Simulation summary

| Formula | Space group | Functional | E_f [eV per atom] | measured |
|---|---|---|---|---|
| bismuth arsenate | I41/a | r2SCAN meta-GGA | -1.43 | BiAsO4 (phase not stated): formation enthalpy = -795.21 kJ/mol (298.15 K) |
| Bi2 Br1 O4 Tl1 | P4/mmm | vdW-DF-cx | -1.10 | - |
| Mn1 Na2 Te2 | Ibam | r²SCAN+rVV10 | -0.93 | - |
| bismuth indate | Pnma | r²SCAN+rVV10 | -1.60 | - |
| beta-Fe2O(PO4) | I41/amd | r²SCAN+rVV10 | -2.04 | - |
| Th2ZnH4 | I4/mcm | r²SCAN+D4 | -0.50 | - |
| Ge3 Rh2 S3 | R-3 | r2SCAN meta-GGA | -0.51 | - |
| Tl3TaS4 | Pmn21 | r2SCAN meta-GGA | -0.77 | - |